Calculations on the N-for-O substitution in amorphous Ga-Zn oxide with 1 Ga to every 1 Zn (O site with Ga–O = 1.89 Å and Zn–O = 1.94, 1.97, 2.05 Å before defect formation) with r²SCAN (remark: a learned potential made the glass; not checked against measurements, and a related check on crystals missed; the RPA puts such levels lower in energy; one site in one model) yield a (-/+) defect level below the bottom of the conduction band of 1.28 eV.
Calculations on the gas-phase electron-impact dissociative ionization CuClBr + e⁻ → Cl⁺ + CuBr + 2e⁻ with B2GP-PLYP-D3(BJ)//ωB97X-D3(BJ) (remark: not checked against measurements; the double hybrid and the other functionals disagree) yield a 0 K thermochemical limit for the reaction of 14.67 eV.
Calculations on the reaction MoI3* → MoI2* + I* on Mo(321) with optB88-vdW//rev-vdW-DF2 (remark: the same calculation in rev-vdW-DF2 missed its lab check; a bond is so stretched that an adsorbate may be little more than its pieces) yield an Ea from the adsorbed reactant of 0.05 eV.
Calculations on the wet-etch step in which aqueous HF2⁻ and NH4⁺ together break the Ga-N bond of the GaN model Ga(OH)2(H2O)-NHGa(OH)2(H2O) (microsolvated by 3 additional H2O, c(preassociated etchant) = 1 mol/L, entering ligand first adds to the metal center) with r2SCAN-D4/SMD//B3LYP-D4 (remark: this method missed its lab check; includes the metal's uptake of water; the metal may hold too few waters; forms with a further bridge, which can be much lower, were left out) yield a free energy of the pre-reaction complex with respect to the isolated reactants at 25 °C of -21.0 kJ mol⁻¹, an activation free energy from the separated reactants to the first transition state (Ga–F bond formation) at 25 °C of -0.1 kJ mol⁻¹, a Gibbs free energy of the first intermediate (bond intact, new non-water ligand on the metal) relative to the separated reactants at 25 °C of -30.9 kJ mol⁻¹, a ΔG‡(TS2) with respect to the separated reactants for Ga–F bond formation at 25 °C of -9.6 kJ mol⁻¹, a relative free energy of the bond-intact second intermediate bearing a new non-aqua ligand on the metal (25 °C, sum of isolated reactants set to zero) of -45.1 kJ mol⁻¹ and a Gibbs energy ΔG of the Ga–N bond-breaking transition state TS3 at 25 °C referenced to infinitely separated reactants of 8.0 kJ mol⁻¹.